Calculated properties

Formula; System; Theory; Remark; Result
amorphous In-Ga-Zn oxide (In:Ga:Zn = 10:1:1); "In atom (bonded to 6 O; 3.38 Å from the defect) at interstitial H (charge -1; as a hydroxyl; nearest metals In at 2.4 Å, In at 2.7 Å, In at 2.8 Å, Ga at 2.9 Å and In at 3.4 Å)"; LAK on r2SCAN geometries; "such values missed their lab check, which had only other elements; a learned potential made the glass; the structure isn't a minimum in HSE06; it may ionize in a larger cell; metals trap two of the electrons, and in HSE06 such forms are almost never as stable as charge +1; includes a lasting rearrangement of the glass"; nuclear quadrupole interaction constant C_Q(¹¹⁵In) -300 MHz
amorphous oxide with a metal composition of In:Ga:Zn = 4:1:1; "In atom (bonded to 6 O; to 5 O without the defect; 3.54 Å from the defect) at interstitial H (charge +1; as a hydroxyl; nearest metals Zn at 2.5 Å, In at 2.6 Å, In at 2.6 Å, In at 3.3 Å and Zn at 3.4 Å)"; r2SCAN meta-GGA; "such values missed their lab check, which had only other elements; a learned potential made the glass; the sign means little, as η is near 1"; "nuclear quadrupole interaction constant C_Q(¹¹⁵In) 225 MHz; quadrupole asymmetry parameter η 0.90"